Simulation summary

the dissociation of adsorbed SiBr into adsorbed Br and adsorbed Si on the Si-terminated Mo3Si(110) surface was studied in harmonic transition-state theory on r²SCAN+rVV10//rev-vdW-DF2 (remark: the same calculation in rev-vdW-DF2 missed its lab check on barriers; the saddle is mainly another motion than the bond's breaking), where its log10(kf/s⁻¹) at 200 °C equals 9.4, its log10(kf/s⁻¹) at 300 °C equals 10.0, its log10(kf/s⁻¹) at 400 °C equals 10.4 and its common logarithm of the rate constant of the back reaction in s⁻¹ per site, at 300 °C and unit coverages equals 7.9.
CH3NCH2* → CH3NCH* + H* on the Ni/Si-terminated NiSi(010) surface (lattice parameters b < a < c) was studied in harmonic transition-state theory on r²SCAN+rVV10//rev-vdW-DF2 (remark: the same calculation in rev-vdW-DF2 missed its lab check on barriers), where its log10(kf/s⁻¹) at 200 °C equals 3.7, its log10(kf/s⁻¹) at 300 °C equals 5.5, its log10(kf/s⁻¹) at 400 °C equals 6.7, its common logarithm of the rate constant of the back reaction in s⁻¹ per site, at 300 °C and unit coverages equals 5.8 and its log10 of the reaction probability per gas-surface collision at 300 °C equals 0.0.
Ir(CH2CHCH2)3(ads) → Ir(CH2CHCH2)2(CH2CHCH)(ads) + H(ads) on the Ir(211) surface was studied in harmonic transition-state theory on optB88-vdW//rev-vdW-DF2 (remark: the same calculation in rev-vdW-DF2 missed its lab check on barriers), where its log10(kf/s⁻¹) at 200 °C equals 12.2, its log10(kf/s⁻¹) at 300 °C equals 12.4, its log10(kf/s⁻¹) at 400 °C equals 12.6, its common logarithm of the rate constant of the back reaction in s⁻¹ per site, at 300 °C and unit coverages equals 4.6 and its log10 of the reaction probability per gas-surface collision at 300 °C equals 0.0.
Within harmonic transition-state theory on r²SCAN+rVV10//rev-vdW-DF2, the decomposition of adsorbed SiClOCH(CH2N(CH3)2)(CH3) to adsorbed SiOCH(CH2N(CH3)2)(CH3) and an adsorbed chlorine atom on the silicon-terminated (111) surface of NiSi2 (remark: the same calculation in rev-vdW-DF2 missed its lab check on barriers) is found to have a log10(kf/s⁻¹) at 200 °C of 9.2, a log10(kf/s⁻¹) at 300 °C of 9.9, a log10(kf/s⁻¹) at 400 °C of 10.4 and a common logarithm of the rate constant of the back reaction in s⁻¹ per site, at 300 °C and unit coverages of 8.0.
the dissociation of adsorbed Ir(CO) into adsorbed Ir and CO on the Si-terminated (011) surface of IrSi (lattice parameters b < a < c) was studied in harmonic transition-state theory on RPBE//rev-vdW-DF2, where its log10(kf/s⁻¹) at 200 °C equals -4.8, its log10(kf/s⁻¹) at 300 °C equals -1.8, its log10(kf/s⁻¹) at 400 °C equals 0.3 and its common logarithm of the rate constant of the back reaction in s⁻¹ per site, at 300 °C and unit coverages equals 8.5.
Within harmonic transition-state theory on optB88-vdW//rev-vdW-DF2, the reaction OH* → H* + O* on Al/Sc-terminated Al3Sc(111) (remark: the same calculation in rev-vdW-DF2 missed its lab check on barriers) is found to have a log10(kf/s⁻¹) at 200 °C of 5.0, a log10(kf/s⁻¹) at 300 °C of 6.3, a log10(kf/s⁻¹) at 400 °C of 7.3 and a common logarithm of the rate constant of the back reaction in s⁻¹ per site, at 300 °C and unit coverages of -4.8.
Within harmonic transition-state theory on r²SCAN+rVV10//rev-vdW-DF2, *MoO(OH) → *MoO2 + *H on Mo5Si3(110) (Si-terminated) (remark: the same calculation in rev-vdW-DF2 missed its lab check on barriers) is found to have a log10(kf/s⁻¹) at 200 °C of 2.1, a log10(kf/s⁻¹) at 300 °C of 3.9, a log10(kf/s⁻¹) at 400 °C of 5.2 and a common logarithm of the rate constant of the back reaction in s⁻¹ per site, at 300 °C and unit coverages of 1.4.
the decomposition of adsorbed SiCl2OC(CH3)(CHC(CH3)(O)) to adsorbed acetylacetonate and adsorbed SiCl2 on the silicon-terminated (011) surface of PtSi (indexed with b < a < c) (acac: acetylacetonate) was studied in harmonic transition-state theory on rev-vdW-DF2 (remark: this method missed its lab check on barriers; the barrier may be far too high, as the path may not begin at the reactant's lowest pose), where its log10(kf/s⁻¹) at 200 °C equals -1.9, its log10(kf/s⁻¹) at 300 °C equals 0.9, its log10(kf/s⁻¹) at 400 °C equals 2.9 and its common logarithm of the rate constant of the back reaction in s⁻¹ per site, at 300 °C and unit coverages equals 6.0.